{"compound": "AlI3 adsorbed on the Al/Sc-terminated Al3Sc(111) surface", "method": "r2SCAN+rVV10//rev-vdW-DF2", "remark": "the same calculation in rev-vdW-DF2 missed its lab check on binding energies", "harmonic free energy of adsorption at 10 Pa (200 °C) [eV]": -1.23, "harmonic free energy of adsorption at 10 Pa (300 °C) [eV]": -0.97, "harmonic free energy of adsorption at 10 Pa (400 °C) [eV]": -0.71}
{"compound": "CH3CH2CH2CH3 adsorbed on the Al/Ni-terminated NiAl(110) surface", "method": "r2SCAN+rVV10//rev-vdW-DF2", "remark": "the same calculation in rev-vdW-DF2 missed its lab check on binding energies", "harmonic free energy of adsorption at 10 Pa (200 °C) [eV]": 0.74, "harmonic free energy of adsorption at 10 Pa (300 °C) [eV]": 0.96, "harmonic free energy of adsorption at 10 Pa (400 °C) [eV]": 1.18}